Simulation summary

Formula; Symmetry; Method; Volume [Å³/atom]
InNbS3; P21/m; r2SCAN+D3(BJ); 20
RuCsO₃; R-3m; r²SCAN; 17